TaN (tantalum nitride) [P-62m, #189], I hopping between interstitial positions, stable configuration: substitutional I on the N sublattice plus the ejected N atom / RPBE on rescaled r2SCAN geometries (remark: not checked against measurements; the small cell strains the interstitial, raising its energy; the small cell strains the saddle, raising its energy; a lower path may have been missed) / E<sub>m</sub> along [001] (no ZPE): 3.69 eV / diffusion barrier along [001] with r2SCAN zero-point correction: 3.68 eV